| crystal | space group | case | theory | remark | result |
|---|---|---|---|---|---|
| monoclinic InSe | - | at 1.5 GPa | PBE+D3(BJ) | - | volume 24.6 Å³/atom |
| SrMgI4 | R-3m | - | DFT (PBE) | without LO-TO splitting | highest zone-center phonon 258 cm-1 |
| MgCu2O3 | Pmmn | -3% biaxial strain in the (001) plane | CHGNet 0.3.0 (machine-learned potential) | - | energy relative to the unstrained cell 10.39 meV/atom; mean in-plane stress, positive in tension -5.540 GPa |
| Co7 Ge6 Hf4 | Im-3m, #229 | - | DFT (PBE) | - | density of states within about 0.4 eV of the Fermi level 0.442 states/eV per atom |